First-principles data

formula & case & functional & remark & longest Ir–C bond in the adsorbed species [Å] & longest C–O bond in the adsorbed species [Å] \\
\hline
IrCl(CO)3* on Si-precovered Ir(111), 7.8 Si nm⁻² & 1.03 nm² cell & rev-vdW-DF2 & a bond is so stretched that an adsorbate may be little more than its pieces; it may split as it lands & 2.15 & 1.33 \\